First-principles data

formula; space group; functional; result
CdZnO2; Pna21, No. 33; r2SCAN; "rms displacement along one axis at 0 K (Cd) 0.042 Å; rms displacement along one axis at 0 K (Zn) 0.044 Å; rms displacement along one axis at 0 K (O) 0.057 Å"
Na4CdP2; R-3m, No. 166; r2SCAN+rVV10; calculated band gap 1.15 eV